First-principles data

crystal, space group, method, result
CFe₂GeSiZr₂, "Cm, #8", DFT-r2SCAN, "electrons per atom (filled shells, Ge 4p) 3.1; band centre from the Fermi level (filled shells, Ge 4p) -3.95 eV; electrons per atom (filled shells, Si 3p) 3.0; band centre from the Fermi level (filled shells, Si 3p) -3.97 eV; electrons per atom (filled shells, C 2p) 3.4; band centre from the Fermi level (filled shells, C 2p) -4.28 eV"
Cl₄Cu₂LiNa, "I4̄2m, #121", DFT-r2SCAN, distance to the next valence band 0.00 eV